Calculated properties

We ran r2SCAN on an O atom (bonded to 2 In, 1 Ga and 1 Zn; to 1 In, 1 Ga and 1 Zn without the defect; 2.54 Å from the defect) at interstitial H (charge -1; as H on metal; nearest metals Zn at 1.6 Å, Zn at 1.7 Å, In at 3.2 Å, In at 3.2 Å and Ga at 3.3 Å) in InGaZnO$_4$ in the amorphous phase (remark: such values missed their lab check; a learned potential made the glass; usually not the lowest form at this charge) and found that its ¹⁷O quadrupolar coupling constant C_Q is -2.28 MHz and its η (EFG) is 0.63.